Calculated properties

Within r2SCAN+rVV10, the reaction SiH2Cl2(g) → SiH2Cl* + Cl* (dissociative adsorption) at the two atoms of one dimer (bare Si and bare Si) on Si(001)-(2×1):H with one Ge atom immediately below the reaction site, which is itself not part of the H coverage (lateral cell area of 2.36 nm²) (remark: this method missed its lab check on barriers) is found to have an activation energy from the adsorbed state of 0.07 eV, a saddle-point energy relative to the separated reactants of -0.32 eV, a backward reaction barrier of 2.08 eV and an overall energy barrier (largest rise from any state to a later one) of 0.07 eV. Within ωB97M-V//r2SCAN+rVV10, the reaction O-H* + O-MoO2Cl* → (O)2MoO2* + HCl (later ligand exchange; following O-H* + MoO2Cl2 → O-MoO2Cl* + HCl; the grafted Mo is bonded to one O of the surface) on Si(100)-(2×1) with each dimer carrying OH on one atom and H on the other, OH always on the same side of the row (lateral cell area of 1.18 nm²) (remark: r2SCAN+rVV10 missed its lab check on barriers) is found to have a forward activation energy of 0.94 eV and an Eb,rev referenced to the adsorbed products of 0.46 eV. Within rev-vdW-DF2//r2SCAN+rVV10, the etch step Br2(g) → Br (on 1 Hf and 1 O) + Br (on 2 Hf) (Br2 breaking its Br-Br bond) on bare monoclinic HfO2(001) (1.06 nm² cell) (remark: not checked against measurements; a higher saddle may lie on the way; the saddle covers only a later part of the step; the surface is metastable, as it has a lower form) is found to have an activation energy from the adsorbed state of 0.59 eV and a transition-state energy vs. reactants at infinite separation of -0.75 eV. The reaction N-H* + TiI4 → N-TiI3* + HI on amorphous Si₃N₄ film surface with NH₂ and NH site densities of 4.3 and 4.3 nm⁻², respectively (slab cell with a surface area of 1.16 nm²) was studied in optB88-vdW//r2SCAN+rVV10 (remark: r2SCAN+rVV10 missed its lab check on barriers; its edge-sharing tetrahedra may be unusually reactive; one patch of a glass that a learned potential made; the slab has a lower form), where its activation barrier from the adsorbed state equals 0.50 eV, its ETS − E(separated reactants) equals -0.83 eV and its largest barrier from any local minimum along the path equals 0.77 eV. Within rev-vdW-DF2//r2SCAN+rVV10, the reaction C2H5S* → C2H4 + S* + H* at a full inhibitor layer of ethanethiol (bound by EtSH + OH* → C2H5S* + H2O; 4.5 per nm²) on a-Al₂O₃ with a surface OH coverage of 7.2 per nm² (slab cell with a surface area of 1.11 nm²) (remark: r2SCAN+rVV10 missed its lab check on layers' densities and losses; one patch of a glass that a learned potential made; the slab has a lower form) is found to have a barrier height of 2.21 eV, a ΔEr (products adsorbed on the surface) of 1.85 eV, a reaction energy to the separated products of 1.93 eV and a desorption energy of the gaseous by-product of 0.08 eV. The etch step (*Ge)3GeF + HF(g) + HF(g) → (*Ge)2GeF2 + *GeH + HF(g) (HF breaking the Ge-Ge back bond, with a second HF as the proton's relay) on Ge(111), with one H on each top Ge atom (1.25 nm² cell) was studied in RPBE//r2SCAN+rVV10 (remark: r2SCAN+rVV10 missed its lab check on barriers), where its activation energy from the adsorbed state equals 2.42 eV, its relative TS energy (separated reactants = 0) equals 2.01 eV and its reverse activation barrier with respect to the adsorbed final state equals 1.40 eV. The reaction O-H* + SiHCl3 → O-SiCl3* + H2 (first ligand exchange) on α-cristobalite SiO2(101) with 4.9 single silanols per nm² (1.63 nm² cell) was studied in HSE06-D3(BJ)//r2SCAN+rVV10 with a CCSD(T) cluster correction (remark: r2SCAN+rVV10 missed its lab check on barriers), where its activation energy from the adsorbed state equals 1.67 eV, its relative energy of the TS (separated reactants = 0) equals 1.16 eV, its reverse activation barrier Ea,r with respect to the adsorbed products equals 2.59 eV and its overall barrier height including desorption, max(Ej − Ei) over all states i and later states j equals 1.67 eV. Within optB88-vdW//r2SCAN+rVV10, the reaction MoO2(acac)2 → MoO2(acac)* + acac* (MoO2(acac)2 = bis(acetylacetonato)dioxomolybdenum) on pristine W(110) (slab cell with a surface area of 1.48 nm²) (remark: r2SCAN+rVV10 missed its lab check on barriers; a higher saddle may lie on the way; other bonds change too; the adsorbed molecule has a nearly broken bond) is found to have an activation barrier from the adsorbed state of 0.44 eV. The reaction H* + H* → H2(g) (recombinative desorption) at two neighbouring top atoms (N-H and N-H) on AlN(0001̄) surface with hydrogen adatoms (fractional H surface coverage 0.75, slab supercell with 1.00 nm² surface area per side) was studied in rev-vdW-DF2//r2SCAN+rVV10 (remark: r2SCAN+rVV10 missed its lab check on barriers; a spin crossing wasn't calculated; its electronic state is in doubt; the path was followed in a higher electronic state), where its forward activation energy equals 5.01 eV and its Eb,rev referenced to the adsorbed products equals 0.33 eV. Within rev-vdW-DF2//r2SCAN+rVV10, the reaction C3H9OSi* + H2 → C3H10OSi + H* at a full inhibitor layer of (dimethylamino)trimethylsilane (bound by SiMe3(NMe2) + H* → SiC3H9* + C2H7N; 2.7 per nm²) on amorphous WO3 with 4.1 OH per nm² (a model of tungsten's native oxide) (1.46 nm² cell) (remark: r2SCAN+rVV10 missed its lab check on layers' densities and losses; one patch of a glass that a learned potential made) is found to have an activation barrier from the adsorbed state of 2.30 eV, an ETS − E(separated reactants) of 2.22 eV, a ΔE_rxn (separated reactants → adsorbed products) of 1.62 eV, a reaction energy to the fully separated products, referenced to the separated reactants of 1.72 eV and a desorption energy of the gaseous by-product of 0.10 eV. Within r2SCAN+rVV10, the reaction Mo(CO)6 → Mo(CO)5* + CO on TiN(111) covered by a complete O layer continuing the N sublattice, with H on one third of the O atoms (slab cell with a surface area of 0.93 nm²) (remark: this method missed its lab check on barriers; the saddle may be that of another motion) is found to have an activation barrier from the adsorbed state of 1.33 eV and an ETS − E(separated reactants) of 0.80 eV. The reaction Si-Si + HF → Si-F + H-Si of one molecule with one Si-Si bond in amorphous SiOₓ with x = 1.75 (modelled as Si40O70) (at the bond with the lowest transition state found) was studied in r2SCAN on r2SCAN+rVV10 geometries (remark: barely checked against measurements; the glass is a bond-switching model; probably about 0.2 eV too low, to judge by coupled cluster on molecules; a higher saddle may lie on the way), where its activation energy Ea from the lowest-energy pre-reaction state at the bond equals 1.51 eV. The reaction O-H* + Mo(NMe2)4 → O-Mo(NMe2)3* + HNMe2 (Mo(NMe2)4 = tetrakis(dimethylamido)molybdenum) on hydroxylated m-ZrO₂(1̄11) surface (4.5 bridging OH/nm²) (slab cell with a surface area of 1.33 nm²) was studied in HSE06-D3(BJ)//r2SCAN+rVV10 (remark: r2SCAN+rVV10 missed its lab check on barriers; a lower path may exist; includes a rearrangement of the surface; its electronic state is in doubt), where its activation barrier from the adsorbed state equals 0.71 eV. The reaction Si-O + NH3 → Si-NH2 + H-O of one molecule with one Si-O bond in glassy Al₂SiO₅ (one typical site, d(Si–O) = 1.57 Å, ∠Si–O–Al = 162°, attacked Si coordination 4 O, leaving O coordination 1 Si + 1 Al) was studied in PBE0-D3(BJ) on r2SCAN+rVV10 geometries (remark: barely checked against measurements; a learned potential made the glass; other bonds change too; probably about 0.2 eV too low, to judge by coupled cluster on molecules; the search is unsure in glasses with a metal; includes the molecule's move from another atom, where it may react more easily; the attacked bond doesn't fully break), where its activation energy Ea from the lowest-energy pre-reaction state at the bond equals 3.78 eV. Within ωB97M-V//r2SCAN+rVV10, the reaction MoO2Cl2 → MoO2Cl* + Cl* (dissociative adsorption) on pristine wurtzite ZnO(101̄0) (lateral cell area of 1.34 nm²) (remark: r2SCAN+rVV10 missed its lab check on barriers; a lower path may exist) is found to have an activation energy from the adsorbed state of 0.24 eV, a saddle-point energy relative to the separated reactants of -2.30 eV and a backward reaction barrier of 0.90 eV. Within RPBE//r2SCAN+rVV10, the etch step HCl(g) → Cl (on 3 Ag) + H (on 3 Ag) (HCl breaking its H-Cl bond) on pristine Ag(111) surface (A = 1.15 nm² per surface cell) (remark: not checked against measurements) is found to have an activation energy from the adsorbed state of 0.75 eV, a transition-state energy vs. reactants at infinite separation of 0.84 eV, a backward reaction barrier of 0.84 eV and an overall barrier (largest rise from any state to a later one) of 0.84 eV. The etch step F2(g) → F (near the surface, with no covalent bond to it) + F (on 1 B) (F2 breaking its F-F bond) on monolayer h-BN (1.35 nm² cell) was studied in RPBE//r2SCAN+rVV10 (remark: not checked against measurements; a spin crossing wasn't calculated), where its activation energy from the adsorbed state equals 0.26 eV, its relative TS energy (separated reactants = 0) equals 0.14 eV and its overall energy barrier (largest rise from any state to a later one) equals 0.26 eV. Within r2SCAN+rVV10, the etch step NF3(g) → F (on 1 Ti) + F (on 2 Ti) + NF (on 1 O), which frees NOF (NF3 breaking its N-F bond) on bare anatase TiO2(101) (1.16 nm² cell) (remark: not checked against measurements) is found to have an activation energy from the adsorbed state of 0.62 eV, a transition-state energy vs. reactants at infinite separation of 0.18 eV, a backward reaction barrier of 4.07 eV and an overall barrier (largest rise from any state to a later one) of 0.62 eV. Within optB88-vdW//r2SCAN+rVV10, the reaction Mo(NtBu)2(NMe2)2 → Mo(NtBu)(NMe2)2* + NtBu* (Mo(NtBu)2(NMe2)2 = bis(tert-butylimido)bis(dimethylamido)molybdenum) on pristine Mo(110) (slab cell with a surface area of 1.54 nm²) (remark: r2SCAN+rVV10 missed its lab check on barriers) is found to have an activation barrier from the adsorbed state of 0.43 eV and an ETS − E(separated reactants) of -4.22 eV. The reaction SiH2Cl2(g) → SiH2Cl* + Cl* (dissociative adsorption) at the two atoms of one dimer (bare Si and bare Si) on H-precovered Si₀.₇₅Ge₀.₂₅(001)-(2×1), reaction site excepted (lateral cell area of 2.41 nm²) was studied in RPBE//r2SCAN+rVV10 (remark: r2SCAN+rVV10 missed its lab check on barriers; one random arrangement of the alloy), where its activation energy from the adsorbed state equals 0.08 eV, its saddle-point energy relative to the separated reactants equals 0.20 eV, its backward reaction barrier equals 1.85 eV and its overall energy barrier (largest rise from any state to a later one) equals 0.20 eV. The reaction PH3(g) → PH2* + H* (dissociative adsorption; PH2 goes to the Ga atom and H to the As atom) at two bonded surface atoms (bare Ga and bare As) on clean (110) surface of In₀.₅Ga₀.₅As (lateral cell area of 1.46 nm²) was studied in RPBE//r2SCAN+rVV10 (remark: r2SCAN+rVV10 missed its lab check on barriers; one random arrangement of the alloy), where its activation energy from the adsorbed state equals 1.29 eV, its saddle-point energy relative to the separated reactants equals 1.14 eV and its backward reaction barrier equals 1.06 eV. Within r2SCAN+rVV10, the etch step Br2(g) → 2 Br (each on 1 Ni) (Br2 breaking its Br-Br bond) on clean NiO(100) (A = 1.38 nm² per surface cell) (remark: not checked against measurements; no Hubbard U; no saddle was found) is found to have a barrier height measured from the initial state of the reaction path of 0.00 eV. Within RPBE//r2SCAN+rVV10, the reaction Ru(cymene)(chd) → C16H21Ru* + H* (by C-H scission; Ru(cymene)(chd) = (1,3-cyclohexadiene)(p-cymene)ruthenium) on bare C54-TiSi2(001) (1.57 nm² cell) (remark: r2SCAN+rVV10 missed its lab check on barriers; a higher saddle may lie on the way; the adsorbed molecule has a nearly broken bond; the slab has a lower form) is found to have an activation barrier from the adsorbed state of 0.33 eV. The reaction H* + H* → H2(g) (recombinative desorption) at two bonded surface atoms (Ga-H and N-H) on otherwise adsorbate-free Al₀.₅Ga₀.₅N(101̄0) surface (lateral cell area of 1.27 nm²) was studied in rev-vdW-DF2//r2SCAN+rVV10 (remark: r2SCAN+rVV10 missed its lab check on barriers; one random arrangement of the alloy), where its forward activation energy equals 2.36 eV and its Eb,rev referenced to the adsorbed products equals 0.75 eV.